{"compound": "GaAs(100)-(2×2), ending in As-S pairs", "method": "r²SCAN+rVV10", "remark": "a thin slab's edges, which may be those of its other face", "valence band maximum relative to vacuum [eV]": -5.52, "EC relative to E_vac [eV]": -4.26}
{"compound": "hexagonal GaN (P63mc) with Zn substituting for 2.78% of the Ga atoms (1.2×10²¹ cm⁻³)", "system": "regularly spaced neutral dopants, constrained to the pristine r2SCAN cell, no SO coupling", "method": "r2SCAN", "remark": "the same calculation in HSE06 missed its lab check", "rigid-band optical effective mass of the undoped host along the c axis at the same hole density [m_0]": 1.46, "rigid-band in-plane (⊥ c) optical effective mass of the undoped host at the same hole density [m_0]": 1.44}
{"compound": "unimolecular decomposition of isolated HNiPr2⁺ to H and a rearranged (CH3)2CHNHCH(CH2)CH3⁺ ion", "system": "parent molecule: diisopropylamine", "method": "ωB97M-V//ωB97X-D3(BJ)", "remark": "not checked against measurements", "dissociation energy at 0 K [eV]": 0.82}
{"compound": "SiO2(101) (α-cristobalite, single SiOH: 4.9 nm⁻²)", "system": "N atom (in a molecule with no bond to the surface; bonded to 2 C; accepting an H bond from O) of intact adsorbed pyridine, adsorption density 0.61 nm⁻²", "method": "r²SCAN+rVV10", "N–C bond length [Å]": 1.34, "accepted H-bond length (H···acceptor, O donor) [Å]": 1.61, "height relative to the topmost heavy atom of the surface before adsorption [Å]": 1.3}